Computed values

Calculations on Pb4SnTeS4 in R3m, No. 160 with the study of doping limits (r²SCAN+rVV10, against HSE06's band edges) yield an EC − EF at the n-type doping limit of 0.09 eV and a p-type Fermi level limit above Ev of -0.11 eV. With r²SCAN+U, we obtain for a Mg interstitial defect (Mg(i)) in Ba5Co4MnO14 in P21, No. 4 a binding energy of a single interstitial Mg atom of 3.12 eV, a single-Mg insertion potential of 1.56 V, a ΔV on adding one Mg atom of 13.7 Å3 and a ΔM_tot of the cell on adding one Mg atom of -2 μ_B.